Computed values

r2SCAN meta-GGA run on cubic potassium sodium cobalt fluoride (K₂NaCoF₆) (space group Fm3̄m) finished: magnetic moment per atom = 0.00 μB per atom
r2SCAN meta-GGA run on sulvanite-type TaCu₃Te₄ finished: magnetic moment per atom = 0.00 μB per atom